bare W(110), reaction Hf(NEtMe)4 → C12H31HfN4* + H* (by C-H scission; Hf(NEtMe)4 = tetrakis(ethylmethylamido)hafnium) at a full inhibitor layer of (dimethylamino)trimethylsilane (bound by SiMe3(NMe2) → SiC5H14N* + ½ H2; 2.0 per nm²), less one molecule per cell,, 1.48 nm² cell by r²SCAN+rVV10 => Bader charge of the reacting W atom at the transition state 0.16 e, Bader charge of the reacting C atom at the transition state 0.13 e, Bader charge of the reacting H atom at the transition state -0.20 e